DFT results

Compound  Case  Functional  Shortest Rh–C bond distance to the departing ligand in the reactant [Å]  r$_{max}$(Rh–C), leaving ligand, reactant [Å]  Wiberg-Mayer bond order to the leaving group (total)  Total Bader charge of the departing ligand in the reactant complex [e]  non-ZPE-corrected dissociation energy to fragments in their unrelaxed geometries [kJ mol⁻¹]
gas-phase reaction Rh(C5Me5)(cod) → Rh(C5Me5) + cod  cod: 1,5-cyclooctadiene  PBE0-D3(BJ)  2.095  2.109  1.99  -0.29  521
gas-phase reaction RhCp(cod) → Rh(cod) + Cp  cod: 1,5-cyclooctadiene  PBE0-D3(BJ)  2.209  2.283  1.06  -0.27  424
the gas-phase reaction RhCl(cod) → RhCl + cod  cod: 1,5-cyclooctadiene  PBE0-D3(BJ)  2.048  2.118  2.27  0.07  446